When MnRu5Ga4 (space group P4/mmm) is calculated with GGA-PBEsol (remark: without LO-TO splitting), the ω_max(Γ) is 290 cm⁻¹.

We ran rev-vdW-DF2 on NbMoGe4 (space group C2/m) and found that its mean density of states in a window of roughly ±0.2 eV centred on E_F is 0.321 states/eV per atom.